Computed values

Y10Ga2TeS7 (space group Pm), (301) surface
functional: DFT-PBEsol
surface energy γ: 0.71 J/m^2

YPaAs2 (space group R-3m)
functional: DFT-r2SCAN
bulk modulus K: 88 GPa

LiLa2FeO6 (space group R-3, No. 148)
functional: r2SCAN+rVV10
atomic volume: 11.1 Å³/atom

TiTaGeSi3 (space group C2, No. 5)
functional: DFT-r2SCAN
net magnetization: 0.00 Bohr magnetons per atom

layered perovskite Sr2RuO4 (space group I4/mmm, No. 139), neutral missing oxygen atom, O-rich chemical potentials
functional: DFT-r2SCAN
ΔEf: 3.72 eV

MnTa2F12 (space group R-3, No. 148)
functional: optB86b-vdW
theoretical band gap: 2.86 eV

chalcopyrite BeSiAs2 (space group I-42d), (110) surface
functional: DFT-r2SCAN
ionization energy: 5.44 eV

KHf4Nb2N9 (space group C2, No. 5), interstitial helium atom
functional: DFT-r2SCAN
binding energy (BE) of one additional He atom: -0.04 eV
excess volume of the cell with one added He atom over the pristine cell: 1.9 Å3
change in total magnetization of the cell upon insertion of one He atom: 0.00 Bohr magnetons